Computed values

At the BEEF-vdW on rescaled rev-vdW-DF2 geometries level, Ti-for-Si substitution at one site 5.1 Å below the Si-terminated C49-TiSi₂(021) surface (a < c < b axis convention) (remark: the same calculation in rev-vdW-DF2 missed its lab check on pure metals; the real surface would probably be partly covered by its own adatoms) shows a reaction energy ΔE for host + Ti(s) → Ti-substituted host + Si(s) of 1.22 eV.
At the PBEsol + Landauer transport level, Ti solutes at the symmetric Σ11 (332)[11̄0] tilt boundary in fcc Al (Al-site substitution, solute areal density 2.67 nm⁻²) (remark: the same calculation in r2SCAN missed its lab check on pure metals' clean boundaries; may not be converged) shows a solute-induced increase in specific grain boundary resistance of 0.233 fΩ m², a RA of 0.545 fΩ m², a mean electron reflectivity of 44.4 % and a Landauer conductance per unit area of 0.8148 ×10¹⁵ S/m².
At the r²SCAN+rVV10 level, a surface O atom (bonded to 2 Hf, and to Mo of the adsorbate; 0.3 Å below the adsorbate-free surface's top heavy atom) beside intact adsorbed MoO2Cl2 on (001)-oriented monoclinic HfO₂ after surface hydroxylation (7.6 × 10¹⁴ OH/cm² in bridging sites) (coverage = 0.95/nm2) shows a r(O-Hf) of 2.11 Å and an O–Mo bond length to the adsorbate of 1.92 Å.
According to DFT-r2SCAN, interstitial Mo in cubic Sc2O3 [Ia-3] has a Q_Bader(Mo), q = +6 of 2.76 e, a Q_Bader(Mo), q = +5 of 2.46 e, a Q_Bader(Mo), q = +4 of 2.16 e, a Q_Bader(Mo), q = +3 of 1.82 e, a Q_Bader(Mo), q = +1 of 1.06 e and a Q_Bader(Mo), q = 0 of 0.69 e.
According to DFT-r2SCAN, an O atom (bonded to 2 Ga and 2 Zn; 3.48 Å from the defect) at an O vacancy holding one H (charge -1; as H on metal; the missing O was bonded to 1 In, 1 Ga and 1 Zn; nearest metals Zn at 1.7 Å, Ga at 1.7 Å, In at 2.3 Å, In at 2.8 Å and Zn at 3.2 Å) in amorphous In-Ga-Zn oxide (In:Ga:Zn = 2:1:3) (remark: not checked against measurements; a learned potential made the glass; it may ionize in a larger cell; metals trap two of the electrons, and in HSE06 such forms are almost never as stable as charge +1; without the cell's charged background, about 0.2 eV higher per unit of positive charge; with the core hole its sign may differ) has an O 1s BE shift (initial state only) vs. mean O BE of the defect-free film of -0.73 eV and an O 1s binding energy shift in the initial-state approximation, relative to the same atom without the defect of -0.21 eV.
According to r²SCAN+rVV10, the reaction Hf(CF3COO)3* + F* + CF3COOH(g) → Hf(CF3COO)4* + HF(g) at a top Hf atom (originally bonded to 6 F; already out on the surface, 6.3 Å from its lattice site) on m-HfO₂(1̄11) fluorinated to 18.3 F per nm² (restructured surface, 1.31 nm² supercell) (remark: not checked against measurements; crowded by its periodic images; includes a rearrangement of the surface; the surface has many rebuilt forms, and lower ones may exist; the surface is metastable, as it has a lower form) has a ligand-uptake reaction energy of -0.56 eV.
According to DFT-r2SCAN, Zr substituted at the W position in non-crystalline W₃₉Si₂₃N₃₈ (averaged over sites) (remark: not checked against measurements; a learned potential made the glass) has a site-substitution energy against elemental bulk Zr and W of -2.00 eV.
At the DFT-HSE06 level, Ga-for-As substitution near the interface of pseudomorphic In₀.₅Ga₀.₅As on InP(001) (In₀.₅Ga₀.₅As side of interface 1, d = 1.0 Å, NN = 1 Ga + 3 In) (remark: one site in one model) shows a total spin moment in charge state -1 of 1 μB, a d_min of the Ga atom (bond to Ga, q = -1) of 2.398 Å, an atomic charge of Ga in the intrinsic atomic orbital basis, charge state -1 of -0.39 e and a highest Hirshfeld atomic spin density, on Ga, q = -1 of 0.23 μB.